At the RPBE level, a Co-for-Al substitution in Ni2Al3 (P-3m1, #164) (the 2d Al site) (remark: not checked against measurements) shows a formation energy relative to that of Co's most stable site (extreme Ni-rich limit, where a native defect costs no energy) of 1.69 eV, a formation energy relative to that of Co's most stable site (extreme Al-rich limit, where a native defect costs no energy) of 3.06 eV and a formation energy relative to that of Co's most stable site (chemical potentials midway between their two extremes) of 2.31 eV.